Simulation summary

According to DFT (r2SCAN), a pair made of a substitutional Al impurity and a substitutional S impurity (AlGe–SGe) in α-Ge (at the measured lattice, charge +1, atom: S with 1 Al at 2.44 Å and 3 Ge at 2.50 to 2.51 Å, part of the defect) has a Bader charge of S (ground state) of -0.98 e.

At the DFT (r2SCAN) level, Nb on Mo's site next to O on S's site in 2H-MoS2 in P63/mmc (2H polytype, at the measured lattice, charge -1) shows a Bader charge of S (one atom 2.4 Å from the defect's centre) of -0.69 e, a Bader charge of Mo (mean over 2 atoms 2.4 Å from the defect's centre) of 1.37 e, a Bader charge of S (mean over 2 atoms 2.7 Å from the defect's centre) of -0.72 e, a Bader charge of S (mean over 2 atoms 3.2 Å from the defect's centre) of -0.71 e, a Bader charge of Mo (mean over 2 atoms 3.4 Å from the defect's centre) of 1.23 e and a Bader charge of S (mean over 2 atoms 3.4 Å from the defect's centre) of -0.65 e.

At the r2SCAN on r2SCAN+rVV10 geometries level, an S atom (bonded to C, and to Ru of the surface) of intact adsorbed COS on bare Ru(0001) (coverage 0.99 per nm²) (remark: at best metastable, as a reacted form is lower) shows a Bader charge of S (ground state) of 0.42 e, a Bader charge of S (with the core hole, counting its charge) of 0.10 e and an adsorbate's gain of Bader electrons with the core hole (which overstates the charge transfer) of 0.72.

At the DFT (r2SCAN) level, a single S atom inserted into amorphous Ti35Si22N43 (in one cell, at the highest saddle of the easiest endless path, with nearby atoms Ti 2.26, Ti 2.28, Ti 2.33, Ti 2.33, N 2.38, Ti 2.38 Å away) (remark: a learned potential made the glass) shows a Bader charge of S of -1.08 e, a rough partial volume of S of 14.6 Å³, a change in the cell's magnetic moment on adding S of -2.04 μB and a largest displacement of a host atom (one of N) of 0.86 Å.